{"compound": "amorphous SiO2 with 4.1 OH per nm²", "system": "band of the O-C stretch of CH3 bonded to O (one mode per cell) at the reacting site after the step O-H* + SiMe3(OMe) → O-SiMe2(OMe)* + CH4, 1.5 nm² cell", "method": "DFT (PBEsol)", "remark": "not checked against measurements; one small patch, and a learned potential made the glass; the product may have lower forms; rough, from few k-points", "IIR per cell (in-plane, x + y) [km/mol]": 300}